Calculated properties

crystal; space group; system; theory; remark; result
Y₂Rh₂Zn; C2/c; (100)-oriented surface, 9.5 Å film; r²SCAN+rVV10; -; surface energy 1.60 J/m2
Fe₂CoPt₂Ni; P4mm; (110)-oriented surface, 3.7 Å film; r2SCAN; -; surface energy 2.18 J/m2
Cu₂CdSiS₃Se; Cm; (010)-oriented surface, 11.6 Å film; PBEsol; -; surface energy 0.60 J/m2
Ti₄C₂O; C2/m; (001)-oriented surface, 4.6 Å film; r2SCAN; -; surface energy 2.21 J/m2
Pt₁₁Al₅; P2/m; neutral Pt vacancy (site 5 of 7), 32-atom cell; HISS; -; density of states within about 0.4 eV of the Fermi level 0.270 states/eV per atom
Ir₄Rh; C2/m; Ag atom occupying a Rh lattice site, 1 in 6; r2SCAN; -; density of states within about 0.4 eV of the Fermi level 0.967 states/eV per atom
NbMo; -; (110)-cut slab, about 9 Å thick; PBEsol; -; "lattice constant a 4.514 Å; lattice constant b 6.384 Å; mean distance to the nearest neighbour 2.666 Å; height between the outermost atoms 6.780 Å"
ScAuAl; P6̄2c; neutral antisite Al on the Sc sublattice, 36-atom cell; PBEsol; -; density of states within about 0.4 eV of the Fermi level 0.452 states/eV per atom
CaMnOS; Cmc21; neutral H interstitial, 32-atom cell, from the pure elements; PBEsol; not the ground state; defect formation energy 0.11 eV
Nb₁₄WFe; P4/mmm; neutral Nb vacancy (site 2 of 5), 32-atom cell; PBEsol; -; density of states within about 0.4 eV of the Fermi level 1.046 states/eV per atom
InAl₅SbAs₅; Pm; -; PET-MAD-S 1.6 (machine-learned potential); -; energy of formation -0.49 eV/atom
La₃Pt₂CuIn₃; P31m; -; PBEsol; -; "lattice constant a 7.681 Å; lattice constant c 4.046 Å"